A substitutional Mn impurity at the Ga site (MnGa) in GaAs (charge 0, spin 2, about C3v symmetry, nucleus: As with 4 Ga at 2.44 to 2.45 Å, 6.21 Å from the atom with the most spin, mean of 6 alike) was studied in DFT-HSE06, where its quadrupole coupling eQVzz/h of ⁷⁵As equals -6.66 MHz, its field-gradient asymmetry η equals 0.23, its net spin on the atom (in its Voronoi cell) equals 0.002 electrons and its net s spin on the atom (in its PAW sphere) equals 0.001 electrons. Within r2SCAN on HSE06 geometries, the Ca-As pair (CaGa–AsN) in GaN (charge +2, spin 1/2, about C1 symmetry, nucleus: As with 1 N at 1.88 Å and 2 Ga at 2.36 to 2.38 Å, part of the defect and with the most spin) is found to have a quadrupole coupling eQVzz/h of ⁷⁵As of -213 MHz and a net spin on the atom (in its Voronoi cell) of 0.398 electrons.